crystal & symmetry & case & theory & result \\
\hline
Pt₂CuAl & P4mm, no. 99 & - & DFT-PBEsol & lowest optical phonon frequency at Γ (imaginary shown as negative) 89.34 cm-1 \\
Tl₃VSe₄ & I4̄3m, no. 217 & +1.5% equibiaxial strain in (111) & HISS & calculated lowest direct bandgap 2.598 eV \\